| Formula | Method | d(Si–Br) at the transition state for the bond being cleaved [Å] | Magnitude of the TS imaginary frequency with the slab atoms held fixed [cm-1] | net QTAIM charge on the adsorbate in the transition state [e] | Zero-point vibrational energy correction to the forward reaction barrier [eV] |
|---|---|---|---|---|---|
| surface decomposition of SiH2Br* to SiH2* + Br* on the Si termination of Mo3Si(110) | rev-vdW-DF2 | 2.65 | 29 | -0.51 | -0.01 |
| elementary step SiHBr* + * → SiH* + Br* on tetragonal MoSi2(112) with Si termination | rev-vdW-DF2 | 2.40 | 28 | -0.20 | -0.01 |